gaseous Ga(dmap)3, dmap: 1-dimethylamino-2-propoxo / PBE0-D3(BJ) / permanent dipole moment 0.97 D / energy of the highest occupied molecular orbital -6.11 eV / calculated ε_LUMO − ε_HOMO 5.89 eV / zero-point vibrational correction 1363.0 kJ/mol / S°_298 730 J/(mol K) / strongest IR band position (harmonic) 3009 cm⁻¹
Cu2O (space group Pn-3m), La on Cu's site / DD-RSH-CAM (remark: this charge state isn't settled) / nearest-neighbour distance dNN of La (neighbour: O), charge +2 2.26 Å / displacement of La from the lattice site in charge state +2 0.99 Å / nearest-neighbour distance dNN of La (neighbour: O), charge +1 2.26 Å / displacement of La from the lattice site in charge state +1 0.87 Å
splitting of CH2CNC* into co-products CH2C* and CN* on the (111) face of iridium / harmonic transition-state theory on optB88-vdW//rev-vdW-DF2 (remark: the same calculation in rev-vdW-DF2 missed its lab check on barriers) / log10 k_fwd (s⁻¹) at 200 °C 7.1 / log10 k_fwd (s⁻¹) at 300 °C 8.3 / log10 k_fwd (s⁻¹) at 400 °C 9.1 / log10 of the reverse reaction rate per site in s⁻¹ at unit coverages and 300 °C 2.4
Si(110) surface with Cl termination, neutral P atom on Si's site, 1.25 nm² simulation cell / RPBE//r2SCAN+rVV10 (remark: r2SCAN+rVV10 missed its lab check; includes the strain of a crowded layer) / segregation energy from the 6th layer to the outermost layer, negative when segregation is favoured 0.21 eV / E_seg(6→2), negative = favourable -0.04 eV / E_seg(6→3), negative = favourable 0.04 eV / energy of the atom in the fourth layer relative to the sixth layer 0.01 eV / segregation energy from the sixth atomic layer to the top atomic layer, with that site's Cl gone to the gas as ½ Cl2 (negative if favourable) -0.46 eV
clean AlN(10-10), band of the free N-H stretch of weakly hydrogen-bonded NH2 bonded to Al and N (one mode per cell) at the reacting site after the step N2H4(g) → N2H3* + H* (at two bonded surface atoms (bare Al and bare N)), slab model with a cell area of 1.2 nm² / rev-vdW-DF2 (remark: not checked against measurements; the product may have lower forms) / IIR per cell (E ⊥ surface) 5.0 km/mol
CF2C(O)CHC(CF3)(O)O/Cu(111) adsorption system / rev-vdW-DF2 / smallest bond length between O of the adsorbate and Cu of the surface 1.99 Å / smallest bond length between C of the adsorbate and Cu of the surface 2.02 Å / longest O-C bond length in the adsorbate 1.44 Å / longest carbon-carbon bond length in the adsorbate 1.56 Å / longest C-F bond length in the adsorbate 1.38 Å
gas-phase dissociation Mg(NH2)(OiPr) → Mg(NH2) + OiPr / r2SCAN-D4//ωB97X-D3(BJ) (remark: not checked against measurements) / bond cleavage energy at 0 K 3.89 eV
H loss from cyclo[CH2CH2CH2CH2CH2]* to the surface, giving cyclo[CH2CH2CH2CH2CH]* + H*, on Al/Rh-terminated RhAl(110) / rev-vdW-DF2 / C-H bond length in the transition state (breaking bond) 1.72 Å / ν_imag of the transition state (magnitude, slab frozen) 836 cm⁻¹ / q_Bader(ads) at the TS -0.15 e / ZPE(TS) − ZPE(reactant state) -0.13 eV
Cu3AsSe4 (space group I-42m), r2SCAN structure / r2SCAN + Boltzmann transport with a constant mean free path (remark: this method missed its lab check; a component's sign depends on the scattering that is assumed) / ordinary low-field Hall coefficient RH for B ∥ a at 295 K (negative for electrons) 12.4 ×10⁻¹⁰ m³/C / low-field ordinary Hall coeff. (295 K, B ∥ c, n-type negative) 2.04 ×10⁻¹⁰ m³/C / ordinary RH at 295 K (low-field limit, directional average, negative if electron-like) 8.94 ×10⁻¹⁰ m³/C
the gas-phase reaction HfCl3(NiPr2) → HfHCl3 + iPrN=CMe2 / ωB97M(2)//PBE0-D3(BJ) (remark: not checked against measurements; the saddle lies below the separated products) / ΔH‡ (298 K), one step 169.6 kJ/mol
free-standing (112) slab of tetragonal (P42/nmc) HfO2 with 5 cation layers, Miller indices referred to a 3.6 × 3.6 × 5.2 Å cell, clean surface, symmetry-constrained / r2SCAN+rVV10 (remark: not checked against measurements; keeps its phase only while its symmetry is held) / average metal–oxygen bond distance for surface O bonded to 3 cations 2.18 Å / mean Bader charge of 3-coordinate oxygen at the surface -1.31 e
amorphous InGaZnO4, Ga atom (neighbours O at 1.89, 1.90, 1.98 and 2.08 Å; H at 1.69 Å; nearest metal Ga at 3.09 Å; 1.69 Å from the defect) at an O vacancy holding two H (charge +2; as one H on metal and a hydroxyl; the missing O was bonded to 1 In and 2 Ga; nearest metals Ga at 1.9 Å, Ga at 2.1 Å, In at 2.3 Å, Zn at 2.9 Å and Zn at 3.1 Å) / r2SCAN ΔSCF (remark: not checked against measurements; a learned potential made the glass; includes a lasting rearrangement of the glass; without the cell's charged background, about 0.2 eV higher per unit of positive charge) / EB(Ga 2p) − ⟨EB(Ga 2p, defect-free film)⟩ 0.35 eV
bilayer HfSe2 with parallel AbC AbC stacking, registry given bottom first, anions in caps / r2SCAN+rVV10 (remark: not checked against measurements) / zone-center VBM energy with the top-side vacuum level set to zero -5.879 eV / proportion of the valence-band-edge state localised in layer 1 from the bottom 50 % / proportion of the valence-band-edge state localised in layer 2 from the bottom 50 % / vacuum-aligned CBM at M (top-side vacuum reference) -5.015 eV / proportion of the conduction-band-edge state localised in layer 1 from the bottom 50 % / proportion of the conduction-band-edge state localised in layer 2 from the bottom 50 %
amorphous multicomponent oxide with In, Ga and Zn cations in a mole ratio of 2:2:1, Zn atom (bonded to 4 O; 3.82 Å from the defect) at interstitial H (charge -1; as a hydroxyl; nearest metals Zn at 2.2 Å, In at 2.5 Å, In at 2.6 Å, Ga at 2.7 Å and Zn at 2.7 Å) / r²SCAN (remark: such values missed their lab check; a learned potential made the glass; metals trap two of the electrons, and in HSE06 such forms are almost never as stable as charge +1; includes a lasting rearrangement of the glass) / ⁶⁷Zn quadrupolar coupling constant C_Q -20.4 MHz / EFG asymmetry parameter η 0.26
4H-carborundum, Re_Si defect, k configuration on the Si sublattice, M(q = +1) = 2 μ_B, M(q = 0) = 1 μ_B / r2SCAN + one-dimensional multiphonon theory with HSE06 coupling (remark: other routes probably dominate; such values missed their lab check badly, and real capture can be far faster) / direct MPE hole capture cross section at 300 K (initial charge 0) 1.3e-24 cm²
alpha-quartz silicon(IV) oxide (space group P3221), Ga_Si-N_O pair, charge 0, spin 1, about C1 symmetry, nucleus: O with 1 Si at 1.59 Å and 1 Ga at 1.77 Å, 2.86 Å from the atom with the most spin / PBEsol on HSE06 geometries / ¹⁷O isotropic hyperfine coupling constant -2.62 MHz / ¹⁷O axial hyperfine parameter b with A∥ = a + 2b -2.54 MHz / oxygen-17 quadrupole coupling constant (QCC) -4.63 MHz / Voronoi spin population of the atom 0.028 electrons
amorphous In-Zn oxide (In:Zn = 1:1), In atom (bonded to 6 O; 3.62 Å from the defect) at interstitial H (charge -1; as H on metal; nearest metals Zn at 1.7 Å, In at 1.9 Å, Zn at 2.5 Å, Zn at 3.2 Å and In at 3.3 Å) / HSE06 on r2SCAN geometries (remark: such values missed their lab check, which had only other elements; a learned potential made the glass; usually not the lowest form at this charge) / QCC C_Q for In-115 27 MHz
near-interface C_Si in SiO2/4H-SiC (polar faces), 0.8 Å into the 4H-SiC from interface 1, the Si face, (0001), of 4H-SiC against SiO2, at a site bonded to 3 C + 1 O, Fermi level at the VBM of 4H-SiC, against graphite and Si / HISS (remark: one site in one model; not checked against measurements) / E^f (q = 0) 5.19 eV / E^f (q = -1) 8.61 eV
the reaction TiI3* → TiI2* + I* on Si-terminated C54-TiSi2(111) / harmonic transition-state theory on optB88-vdW//rev-vdW-DF2 (remark: the same calculation in rev-vdW-DF2 missed its lab check on barriers) / log10 k_fwd (s⁻¹) at 200 °C 9.4 / log10 k_fwd (s⁻¹) at 300 °C 9.9 / log10 k_fwd (s⁻¹) at 400 °C 10.2 / log10 of the reverse reaction rate per site in s⁻¹ at unit coverages and 300 °C 10.4
P42/nmc tetragonal ZrO2 containing 6.25% lanthanum and 6.25% niobium on the metal sites, zero external stress, random alloy modelled by one Zr28La2Nb2O64 SQS / r²SCAN (remark: not checked against measurements) / average ion-clamped dielectric constant ε∞ 5.09
a free-standing (110) film of 8 cation layers cut from cubic (fluorite, Fm-3m) CeO2, with 1 × (O replaced by 2 Cl) on each face per 42 Å² cell / one-shot HSE06 on r2SCAN+rVV10 orbitals and geometries (remark: not checked against measurements; one-shot gaps come out too wide in this compound; the k-mesh can miss a band edge) / mean electron affinity of the two faces 4.72 eV / calculated electronic band gap (counting any surface states) 4.02 eV
Nb6Zn7 (space group R-3m) / rev-vdW-DF2 (remark: not checked against measurements) / enthalpy of formation at 298 K (harmonic approximation) -0.138 eV atom⁻¹
Si(100)-(2×1), with one H on each dimer atom, reaction Si-H* + MoO2Br2 → Si-(MoO2Br2·H)*, 1.18 nm² cell, gas at 10 Pa / transition-state theory on r2SCAN+rVV10 (remark: this method missed its lab check on sticking probabilities; the product can fall back, so it assumes a further step that takes 1 s; with estimated vibrations) / log10 of the site-normalized net reaction rate in s⁻¹ at 150 °C, with competing channels neglected -7.0 / log10 of the site-normalized net reaction rate in s⁻¹ at 250 °C, with competing channels neglected -8.3 / log10 of the site-normalized net reaction rate in s⁻¹ at 350 °C, with competing channels neglected -9.1 / log10 of the site-normalized net reaction rate in s⁻¹ at 450 °C, with competing channels neglected -9.7
amorphous multicomponent oxide with In, Ga and Zn cations in a mole ratio of 2:1:1, In atom (with a share of the trapped electrons; neighbours O at 2.16, 2.16, 2.24 and 2.48 Å; nearest metal In at 2.73 Å; 2.77 Å from the defect) at interstitial H (charge -1; as a hydroxyl; nearest metals In at 2.7 Å, In at 2.8 Å, In at 2.9 Å, Ga at 2.9 Å and Ga at 2.9 Å) / r²SCAN (remark: such values missed their lab check, which had only other elements; a learned potential made the glass; metals trap two of the electrons, and in HSE06 such forms are almost never as stable as charge +1; includes a lasting rearrangement of the glass) / QCC C_Q for In-115 519 MHz / EFG asymmetry parameter η 0.37